Calculated properties

Within PBE+U, farringtonite-type Co₃P₂O₈ is found to have a magnetization M of 0.23 μB/atom.
AlNi₂Fe₆Lu₃ [#194] was studied in DFT (PBE), where its magnetization M equals 0.95 μB/atom.
MnCdSSe [#8] ([010], [001] shear strain component = +1.2%) was studied in WC, where its magnetization M equals 0.00 μB/atom.
Within DFT (PBE), Ni₄Pt [#12] (ferromagnetic) is found to have a magnetization M of 0.59 μB/atom.
chromium monoxide (CrO) [#131] (under biaxial strain of -0.8% in the (001) plane) was studied in DFT (r2SCAN), where its magnetization M equals 0.00 μB/atom.
Ga₆Co₂Zr₃ [#59] was studied in DFT (PBE), where its magnetization M equals 0.00 μB/atom.
ScFeO₃ [#155] (with the lattice vectors of FeAlO₃) was studied in hybrid DFT (HSE06), where its magnetization M equals 0.20 μB/atom.
CoFePt2Ni4 [Pmmm] (+1.6% biaxial strain in the (001) plane) was studied in DFT (PBE), where its magnetization M equals 1.02 μB/atom.